First-principles data

crystal  symmetry  theory  formation energy from the elements [eV atom⁻¹]
PbYb2AlF9  P-1  r2SCAN meta-GGA  -3.7
LaMg2Al2  No. 139  r2SCAN meta-GGA  -0.3
C20H22N8Pd  No. 2  r2SCAN+rVV10  0.0
Fr2CrVS4  No. 70  r2SCAN+rVV10  -1.2